Computed values

H-terminated Si₀.₅Ge₀.₅(100)-(2×1), one H per dimer atom, with added O at 13.1 nm⁻², recoil ejection of SiO from the surface, single trajectory, E_recoil = 22.4 eV, whole-group kick of SiO (shared ligands counted) outward along the normal, 3 Si-O + 1 O-Si anchoring bonds, Si depth 4.83 Å below the highest atom, 1.22 nm² cell at 0 K | r2SCAN molecular dynamics | restoring force on SiO at 5.53 fs: 10.75 eV/Å | restoring force on SiO at 11.58 fs: 11.41 eV/Å | restoring force on SiO at 18.76 fs: 6.11 eV/Å | restoring force on SiO at 28.63 fs: 3.99 eV/Å | restoring force on SiO at 38.99 fs: 3.30 eV/Å | restoring force on SiO at 50.54 fs: -0.24 eV/Å